Computed values

rev-vdW-DF2 gives Hf₂N₅NbTi₂ (R3̄m, no. 166) a density of states within about 0.2 eV of the Fermi energy of 0.348 states/eV per atom.